Calculated properties

1. AuSrAs [No. 194]: r2SCAN-L volume 25 Å³/atom
2. GaYSr [No. 139]: HSE06 computed band gap 0.0 eV
3. HfPt3Zr4N2 [Fmmm]: LDA density of states within about 0.2 eV of the Fermi level 0.835 states/eV per atom
4. FeVF6 [No. 148]: HSE06 volume 13 Å³/atom